At the HSE06 level, Al_Zn[0] (next to 2 Al and 10 Zn) in Zn7Al in Fm-3m (32-atom cell, Al-rich) (remark: doubtful: it includes the strain energy of another functional's geometry) shows a defect formation energy of 0.1 eV. At the SevenNet-l3i5 (machine-learned potential) level, V_P[0] (next to 1 Hf and 8 Ti) in ordered Hf0.5Ti1.5P in I4mm (30-atom cell, from the pure elements) shows a defect formation energy of 4.3 eV. According to PBEsol, Zn_Rh[0] in HfRh4NiZn2 in P4/mmm (32-atom cell, from the pure elements) has a defect formation energy of 0.4 eV. According to HSE06, a neutral Ga interstitial in Mg2PdGa8 in P4/mmm (33-atom cell, from the pure elements) (remark: doubtful: it includes the strain energy of another functional's geometry) has a defect formation energy of 1.1 eV. According to r²SCAN+rVV10, a neutral Mg vacancy (site 2 of 2) in Mg2Cd3Te5 in Cm (30-atom cell, from the pure elements) (remark: doubtful: it includes the strain energy of another functional's geometry) has a defect formation energy of 4.2 eV. At the HSE06 level, a neutral Zr vacancy in Zr3PtCu2Al3 in P31m (27-atom cell, from the pure elements) (remark: doubtful: it includes the strain energy of another functional's geometry) shows a defect formation energy of 4.0 eV. According to HSE06, As_Sb[0] (site 2 of 2) in ordered AlAs0.75Sb0.25 in P3m1 (64-atom cell, from the pure elements) (remark: doubtful: it includes the strain energy of another functional's geometry) has a defect formation energy of -0.9 eV. According to TM, V_Ti[0] (site 1 of 2) in TiMoC in R3m (24-atom cell, from the pure elements) (remark: doubtful: it includes the strain energy of another functional's geometry) has a defect formation energy of 4.4 eV. At the AM05 level, a neutral Ca interstitial in Ca6ZrSe8 in Fm-3m (30-atom cell, from the pure elements) (remark: doubtful: it includes the strain energy of another functional's geometry) shows a defect formation energy of -1.6 eV. According to r2SCAN, a neutral Te-on-Pt antisite (next to 2 S and 4 Te) in Pt4S2Se3Te3 in P1 (24-atom cell, from the pure elements) (remark: doubtful: it includes the strain energy of another functional's geometry) has a defect formation energy of 2.3 eV. According to PBEsol, N_i[0] in Ta5C2N3 in P-6m2 (40-atom cell, from the pure elements) has a defect formation energy of -0.8 eV. According to HSE06, V_P[0] (site 3 of 5) in In6Al2P5As3 in P1 (32-atom cell, from the pure elements) (remark: doubtful: it includes the strain energy of another functional's geometry) has a defect formation energy of 2.8 eV. At the r2SCAN level, V_In[0] (site 1 of 3) in ordered In0.6Ga0.4N in R3m (30-atom cell, from the pure elements) shows a defect formation energy of 6.1 eV. At the r2SCAN level, B_i[0] in TiIrAl3 in Pm-3m (30-atom cell, from the pure elements) shows a defect formation energy of 2.7 eV. According to r²SCAN+D3(BJ)-ATM, Na_i[0] in KNaAu2Se2 in Amm2 (24-atom cell, from the pure elements) has a defect formation energy of 0.7 eV. At the r²SCAN+rVV10 level, V_As[0] in SrCaMgPAs in Cmc2_1 (60-atom cell, from the pure elements) shows a defect formation energy of 4.6 eV. According to PBEsol, P_N[0] (site 2 of 4) in GaAl5N4P2 in P3m1 (36-atom cell, from the pure elements) has a defect formation energy of 1.9 eV. At the PBEsol level, Ar_i[0] in Hg2Zn2OF6 in Fd-3m (44-atom cell, from the pure elements) shows a defect formation energy of 3.4 eV. At the HSE06 level, a neutral Si vacancy (site 3 of 5) in SnSi5C2Ge4 in P1 (24-atom cell, from the pure elements) (remark: doubtful: it includes the strain energy of another functional's geometry) shows a defect formation energy of 1.8 eV. At the r²SCAN+SOC level, a neutral C interstitial in Sc4PdGa3 in Pmm2 (32-atom cell, from the pure elements) shows a defect formation energy of -0.2 eV. At the HSE06 level, Mg_Pd[0] in Mg3Y3PtPd2 in P31m (54-atom cell, from the pure elements) (remark: doubtful: it includes the strain energy of another functional's geometry) shows a defect formation energy of 2.7 eV. At the r2SCAN level, Ga_As[0] (site 3 of 3) in In3GaP2As2 in P-4m2 (32-atom cell, from the pure elements) shows a defect formation energy of 2.1 eV. According to r2SCAN, a neutral Ti vacancy in LiTl2TiCl6 in R-3 (40-atom cell, from the pure elements) (remark: doubtful: the run may have ended in a false, metastable or unconverged electronic or spin state) has a defect formation energy of 3.5 eV. At the optPBE-vdW level, Fe_Si[0] in Zr6FeSi2 in P31m (27-atom cell, from the pure elements) (remark: doubtful: it includes the strain energy of another functional's geometry) shows a defect formation energy of 2.1 eV.